Simulation summary

O interstitial in amorphous In-Ga-Zn-O (In:Ga:Zn = 4:1:1), charge -1, with O bonded to In at 2.24 Å, In at 2.35 Å, In at 2.45 Å | r2SCAN meta-GGA (remark: a learned potential made the glass) | net charge on that O (Bader partitioning): -0.88 e
oxygen interstitial (O_i) in amorphous In-Ga oxide with In:Ga = 2:1, charge -1, with O bonded to Ga at 1.96 Å, Ga at 2.10 Å, In at 2.25 Å | r2SCAN meta-GGA (remark: a learned potential made the glass) | net charge on that O (Bader partitioning): -0.95 e
O_i in amorphous InGaZnO<sub>4</sub>, charge -1, with O bonded to Ga at 1.86 Å, Ga at 1.94 Å | r2SCAN meta-GGA (remark: a learned potential made the glass) | net charge on that O (Bader partitioning): -1.04 e
interstitial O in amorphous In-Zn oxide (In:Zn = 2:1), charge -1, with O bonded to Zn at 1.98 Å, Zn at 2.03 Å, In at 2.16 Å | r2SCAN meta-GGA (remark: a learned potential made the glass) | net charge on that O (Bader partitioning): -0.97 e
oxygen interstitial (O_i) in amorphous In-Zn oxide with In:Zn = 1:3, charge -1, with O bonded to Zn at 1.97 Å, Zn at 2.00 Å, Zn at 2.03 Å, In at 2.20 Å | r2SCAN meta-GGA (remark: a learned potential made the glass) | net charge on that O (Bader partitioning): -1.19 e
oxygen interstitial (O_i) in amorphous In-Ga oxide with In:Ga = 3:1, charge -1, with O bonded to Ga at 1.83 Å, In at 2.11 Å, In at 2.26 Å | r2SCAN meta-GGA (remark: a learned potential made the glass; a lower form of another sort isn't counted) | net charge on that O (Bader partitioning): -1.04 e
oxygen interstitial (O_i) in amorphous Ga-Zn oxide with Ga:Zn = 5:1, charge -1, with O bonded to Zn at 1.97 Å, Ga at 2.01 Å, Zn at 2.04 Å | r2SCAN meta-GGA (remark: a learned potential made the glass) | net charge on that O (Bader partitioning): -0.95 e
O interstitial in amorphous In-Ga-Zn-O (In:Ga:Zn = 1:3:2), charge -1, with O bonded to Zn at 1.97 Å, Ga at 1.99 Å, In at 2.14 Å | r2SCAN meta-GGA (remark: a learned potential made the glass) | net charge on that O (Bader partitioning): -0.96 e
O interstitial in amorphous In-Ga-Zn-O (In:Ga:Zn = 3:1:1), charge -1, with O bonded to Ga at 2.01 Å, In at 2.03 Å, In at 2.12 Å | r2SCAN meta-GGA (remark: a learned potential made the glass) | net charge on that O (Bader partitioning): -1.15 e